According to PBE, a neutral V_Cd center in B1 CdSe (32-atom cell) (remark: doubtful) has an electronic density of states near the Fermi level (within about 0.4 eV) of 0.346 states/eV per atom.
At the PBE level, tetragonal BiSrBaSb5 (P4/mmm) (remark: doubtful) shows an electronic density of states near the Fermi level (within about 0.4 eV) of 0.608 states/eV per atom.
At the PBEsol level, Ta5NbS4O4 (Pm) shows an electronic density of states near the Fermi level (within about 0.4 eV) of 0.357 states/eV per atom.
According to revPBE, tetragonal NiCo2RuSi8 (P4/mmm) has an electronic density of states near the Fermi level (within about 0.4 eV) of 0.402 states/eV per atom.
According to LDA, Sb substituting for Ge (7-fold site) in Pt5NiGe3Si (Amm2) (1 in 9) has an electronic density of states near the Fermi level (within about 0.4 eV) of 0.388 states/eV per atom.
At the LDA level, I substituting for Se (site 3 of 3) in Pt2SSe3 (P3m1) (16.7% I) shows an electronic density of states near the Fermi level (within about 0.4 eV) of 0.360 states/eV per atom.
According to r²SCAN, rhombohedral Sn2CGe (R3m) has an electronic density of states near the Fermi level (within about 0.4 eV) of 0.177 states/eV per atom.
At the r2SCAN+D3(BJ) level, NbW3Se8 (Pmm2) shows an electronic density of states near the Fermi level (within about 0.4 eV) of 0.263 states/eV per atom.
According to PBEsol, monoclinic AlCo8Nb3 (C2/m) has an electronic density of states near the Fermi level (within about 0.4 eV) of 0.714 states/eV per atom.
According to optB88-vdW, monoclinic Si7C6Ge (Cm) has an electronic density of states near the Fermi level (within about 0.4 eV) of 0.069 states/eV per atom.
According to GFN1-xTB (tight binding), a Sb_Ge center in trigonal Si3C2Ge (P3m1) (1 in 4) has an electronic density of states near the Fermi level (within about 0.4 eV) of 0.178 states/eV per atom.
According to r²SCAN, a W_Zr center (site 3 of 3) in monoclinic Al2Zr5C3 (C2/m) (1 in 15) has an electronic density of states near the Fermi level (within about 0.4 eV) of 0.310 states/eV per atom.
At the PBE level, orthorhombic VNbN2 (Pmm2) shows an electronic density of states near the Fermi level (within about 0.4 eV) of 0.183 states/eV per atom.
At the r²SCAN level, a neutral V_Si center (site 6 of 7) in triclinic CSi7 (P1) (under -0.75% of biaxial strain in the (001) plane (on the ordered crystal's own axes), 32-atom cell) shows an electronic density of states near the Fermi level (within about 0.4 eV) of 0.190 states/eV per atom.
At the LDA level, a neutral B_i center in hexagonal MoW2N3 (P-6m2) (24-atom cell) shows an electronic density of states near the Fermi level (within about 0.4 eV) of 0.378 states/eV per atom.
According to PBEsol, a neutral V_Hf center in trigonal Ta2HfC3 (P-3m1) (24-atom cell) has an electronic density of states near the Fermi level (within about 0.4 eV) of 0.258 states/eV per atom.
At the PBEsol level, a neutral Si_Ge center (next to 3 Si and 1 Sn) in rhombohedral SnSiGe2 (R3m) (28-atom cell) shows an electronic density of states near the Fermi level (within about 0.4 eV) of 0.082 states/eV per atom.
According to r²SCAN, Ta5NbN6 (Pmm2) has an electronic density of states near the Fermi level (within about 0.4 eV) of 0.050 states/eV per atom.
At the PBEsol level, a neutral Cu_Co center in rhombohedral Cu5Co (R-3m) (24-atom cell) shows an electronic density of states near the Fermi level (within about 0.4 eV) of 0.682 states/eV per atom, a spin polarization near EF of -50.42 %, a net spin magnetic moment per cell of 4.601 μ_B and a maximum atom-resolved spin moment of 1.406 μ_B.
According to PBEsol, a Ga_Si center in tetragonal CoRuSi2 (P4/mmm) (1 in 16) has an electronic density of states near the Fermi level (within about 0.4 eV) of 0.457 states/eV per atom.
At the PBEsol level, Ge substituting for As in PtAs (P63/mmc) (25% Ge) shows an electronic density of states near the Fermi level (within about 0.4 eV) of 0.438 states/eV per atom.
At the PBE level, a Ti_Sc center in cubic Rh3ScB (Pm-3m) (25% Ti) shows an electronic density of states near the Fermi level (within about 0.4 eV) of 0.472 states/eV per atom.
According to r²SCAN, a neutral V_Si center (site 1 of 4) in rhombohedral SnSi4Ge5 (R3m) (30-atom cell) has an electronic density of states near the Fermi level (within about 0.4 eV) of 0.190 states/eV per atom.
At the vdW-DF-cx level, a Fe_Re center in rhombohedral ReBaO3 (R-3m) (under +1.5% of biaxial strain in the (111) plane (on the ordered crystal's own axes), 25% Fe) (remark: doubtful) shows an electronic density of states near the Fermi level (within about 0.4 eV) of 0.641 states/eV per atom.
According to r2SCAN+D4, cubic GaAg3 (Pm-3m) (remark: doubtful) has an electronic density of states near the Fermi level (within about 0.4 eV) of 0.340 states/eV per atom.
At the PBE level, tetragonal Pb3SnGe4 (I-42m) shows an electronic density of states near the Fermi level (within about 0.4 eV) of 0.151 states/eV per atom.
According to PBEsol, a two-dimensional crystal of SnHfSeSTe2 has an electronic density of states near the Fermi level (within about 0.4 eV) of 0.249 states/eV per atom and a mixing enthalpy ΔH_mix with respect to HfSnSe2Te2 and HfSnS2Te2 in the same 2D structure of 1.353 meV per atom.
According to r2SCAN+rVV10, a Be_Ga center in rhombohedral GaInAsSb (R3m) (1 in 7) has an electronic density of states near the Fermi level (within about 0.4 eV) of 0.120 states/eV per atom.
According to r²SCAN, orthorhombic AlCuNi (Imm2) has an electronic density of states near the Fermi level (within about 0.4 eV) of 0.400 states/eV per atom.
At the PBE level, a hexagonal GaAuHf(11-20) slab (P-6m2) (4.5 Å film) shows an electronic density of states near the Fermi level (within about 0.4 eV) of 1.058 states/eV per atom.
According to r²SCAN, rock-salt HfN (Fm-3m) has an electronic density of states near the Fermi level (within about 0.4 eV) of 0.297 states/eV per atom and a highest zone-center phonon frequency of the computed cell of 505.8 cm⁻¹.
At the r²SCAN level, a Se_S center in hexagonal MoTaS2Te2 (P-6m2) (1 in 8) shows an electronic density of states near the Fermi level (within about 0.4 eV) of 0.447 states/eV per atom.